Calculated properties

- ScZn₂Ga₂ [I4/mmm]: HSE06 hybrid DFT density of states within about 0.2 eV of the Fermi level 0.178 states/eV per atom
- Pt2Ag3 [P2/m], neutral Ag vacancy (site 2 of 3), 30-atom cell: r2SCAN meta-GGA density of states within about 0.4 eV of the Fermi level 0.464 states/eV per atom
- Y₂MnNi₄P₃ [P4̄m2]: DFT (PBEsol) density of states within about 0.4 eV of the Fermi level 0.626 states/eV per atom, spin polarisation near the Fermi level 7.05 %, largest spin moment on one atom 2.869 μB
- Ni₅InP [P4/mmm], Sb_P center, 1 in every 4 substituted: SevenNet-0 (machine-learned potential) substitution energy 2.2 eV